Calculated properties

Crystal, Space group, Functional, Result
hexagonal LaAuSn, P6_3mc, r²SCAN, ε_2 at 3 eV excluding the intraband (Drude) term 12; ε_2 at 5 eV excluding the intraband (Drude) term 9.5
orthorhombic Sc2InB2, Cmmm, r²SCAN, calculated E_gap 0.0 eV